First-principles data

## HfZrO4 (space group Pc), vacancy of O next to a vacancy of O, polar orthorhombic phase, Hf and Zr in alternate (001) planes, charge -1, spin 1/2, on the O site with 2 Hf and 2 Zr at a mean 2.19 Å and the O site with 2 Hf and 2 Zr at a mean 2.19 Å, about C1 symmetry, nucleus: Zr with 6 O at 2.09 to 2.33 Å, 3.44 Å from the atom with the most spin
DD-PBE0 on HSE06 geometries results
remark: not checked against measurements; this charge is never the stable one
C_Q(⁹¹Zr): -21.3 MHz

## 180° polarization domain wall on (11-20) in wurtzite-structure SiC, the armchair inversion boundary, at +4% biaxial strain across the polar axis
HSE06 on r2SCAN+rVV10 geometries results
remark: not checked against measurements; small changes of the gap are unreliable
calculated band gap (of a single domain, on the supercell's k-mesh): 3.13 eV
calculated band gap (with the walls, on the supercell's k-mesh): 3.06 eV
valence-band edge shift with respect to the single domain: 0.09 eV
conduction band offset relative to a single domain: 0.03 eV

## C14 ScRu2, r2SCAN structure
PBEsol + Boltzmann transport with a constant mean free path results
remark: the same calculation in r2SCAN missed its lab check; so anisotropic that a polycrystal's value can lie far from the mean
Hall carrier density at 295 K from the absolute value of the average Hall coefficient: 6.82 ×10²² cm⁻³
μ_Hall/ℓ (T = 295 K, MFP ℓ in nm): 0.921 cm²/Vs

## (010) surface of YF3, ligand transfer F* + SiHCl(CH3)2 → Cl* + SiHF(CH3)2, which hands Cl to a top Y atom (originally bonded to 8 F), 1.66 nm² cell
HSE06-D3(BJ)//r2SCAN+rVV10 results
remark: r2SCAN+rVV10 missed its lab check on barriers
reaction barrier with respect to the adsorbed reactant: 0.77 eV
apparent activation barrier relative to the separated reactants: 0.12 eV
reverse barrier from the adsorbed products: 1.15 eV
overall activation barrier including product desorption (maximum energy increase from any state to a subsequent one): 0.77 eV

## Si3N4 (amorphous, surface F: 4.3 nm⁻², surface NH: 4.3 nm⁻²), etch step (*N)3SiF + HF(g) + H2O(g) → (*N)2SiF2 + *NH + H2O(g) (HF breaking the Si-N back bond, with H2O as the proton's relay), at the Si that starts bonded to F at 1.58, N at 1.73, N at 1.77 and N at 1.80 Å, whose 1.77 Å bond breaks, 1.16 nm² cell
HSE06-D3(BJ)//r2SCAN+rVV10 results
remark: not checked against measurements; its edge-sharing tetrahedra may be unusually reactive; one patch of a glass that a learned potential made; one site of one small amorphous model; the surface is metastable, as it has a lower form
ΣE(isolated products) − ΣE(isolated reactants): -0.75 eV
reaction energy before product desorption (relative to isolated reactants): -1.12 eV

## Cu(100) surface carrying 3.9 adsorbed oxygen atoms per nm², with no termination before adsorption, reaction O(g) → O(surface), 1.01 nm² cell
r2SCAN+rVV10 results
remark: this method missed its lab check
coverage-averaged reaction energy, 0 → this coverage: -5.16 eV

## wurtzite-structure GaN containing 8.33 at.% calcium and 8.33 at.% zirconium relative to total cations, stress-free, one quasi-random Ga40Ca4Zr4N48 cell, lowest unconstrained path found for polarization reversal in 48 formula units
GGA-PBEsol results
remark: not checked against measurements
energy barrier for polarization reversal: 85.6 meV per formula unit

## the reaction Al(CH3)I2* → Al(CH3)I* + I* on Al-terminated γ-TiAl(110)
optB88-vdW//rev-vdW-DF2 results
remark: the same calculation in rev-vdW-DF2 missed its lab check
activation energy from the adsorbed reactant: 0.02 eV
transition-state energy relative to the gas-phase reactant: -1.89 eV